First-principles data

Mg2Mn3O8 in C2/m
functional: r²SCAN
Mg–neighbour distance averaged over the 6 closest atoms: 2.128 Å

MgCd<sub>4</sub>ZnO<sub>6</sub> (magnesium cadmium zinc oxide) in No. 8
functional: PBE
Mg–neighbour distance averaged over the 6 closest atoms: 2.204 Å
Cd–neighbour distance averaged over the 6 closest atoms: 2.363 Å

LiCa2Mg2B3N6 in Fmmm
functional: r²SCAN
Mg–neighbour distance averaged over the 6 closest atoms: 2.326 Å

CaMg3Cl8 in C2/m
functional: PBE+D3(BJ)
Mg–neighbour distance averaged over the 6 closest atoms: 2.528 Å
Ca–neighbour distance averaged over the 6 closest atoms: 2.682 Å